When NbCl<sub>5</sub> adsorbed on the α-cristobalite SiO<sub>2</sub> (101) surface with 2.4 OSiMe3 nm⁻² and 2.4 OH nm⁻² (non-dissociative adsorption, θ = 0.61 nm⁻²) is calculated with ωB97M-V//r2SCAN+rVV10 (remark: not checked against measurements; distant slab atoms move, so it may depend on the cell's size; one of several forms of this termination), the adsorption energy (negative if bound) is -1.01 eV.
When CH3CH2CH2CH3 adsorbed on Mo(110) is calculated with rev-vdW-DF2 (remark: this method missed its lab check), the adsorption energy E<sub>ads</sub> (negative = bound) is -0.48 eV and the ΔE<sub>f</sub> [CH<sub>4</sub>(g)/H<sub>2</sub>(g) reference] is 1.47 eV.
When MoO2Cl2 adsorbed on hydroxylated anatase TiO2(001), with 4.7 terminal OH per nm² (coverage 0.78 per nm², intact) is calculated with RPA@PBEsol//r2SCAN+rVV10 (remark: not checked against measurements; distant slab atoms move, so it may depend on the cell's size; the real surface's reconstruction is left out), the adsorption energy (negative if bound) is -1.11 eV.
We ran vdW-DF2 on CF<sub>4</sub> adsorbate on the unpassivated Ta-terminated θ-TaN(0001) surface (non-dissociative adsorption, θ = 1.12 nm⁻²) (remark: the same calculation in r2SCAN+rVV10 missed its lab check; the surface is metastable, as it has a lower form) and found that its adsorption energy (negative if bound) is -0.15 eV.
We ran r2SCAN+rVV10//rev-vdW-DF2 on Cl* on Si-precovered, Co/Si-terminated CoSi(100) (15.4 Si*/nm²) (cell cross-section 1.17 nm^2) (remark: the same calculation in rev-vdW-DF2 missed its lab check on clean surfaces; the surface itself rearranges; the layer rearranges into a higher form than its reference, and a lower one may exist; the slab's lower magnetic state isn't used) and found that its adsorption energy E<sub>ads</sub> (negative = bound) is -3.70 eV and its weakening of adsorption relative to the clean surface (positive if weaker) is -0.16 eV.
When O3 adsorbed on bare β-Ga2O3(010) (coverage 0.73 per nm², intact) is calculated with r2SCAN+rVV10 (remark: the program warned about an electronic state; the gap nearly closes, so it's sensitive to the cell and method; the surface is metastable, as it has a lower form), the adsorption energy (negative if bound) is -2.06 eV.
We ran rev-vdW-DF2//r2SCAN+rVV10 on SiMe3(NMe2) adsorbed on diamond(100)-(2×1), with one H on each dimer atom (coverage 0.99 per nm², intact) (remark: not checked against measurements) and found that its adsorption energy (negative if bound) is -0.46 eV.
We ran HSE06-D3//r2SCAN+rVV10 on H<sub>2</sub>O adsorbed on hydroxylated m-HfO<sub>2</sub>(001), 7.6 bridging OH nm⁻² (non-dissociative adsorption, θ = 0.95 nm⁻²) (remark: not checked against measurements) and found that its adsorption energy (negative if bound) is -0.88 eV.